First-principles data

When the (101̄0) face of ErAuSn (space group P6₃mc) (4.0 Å thick) is calculated with GGA-PBEsol, the surface energy is 1.14 J/m2. We ran BLYP on V_Zn⁰ in AuCu₅Zn₂ (space group Pbam) (supercell size: 32 atoms, reference: pure elements) (remark: doubtful: it includes the strain energy of another functional's geometry) and found that its formation energy is 0.62 eV.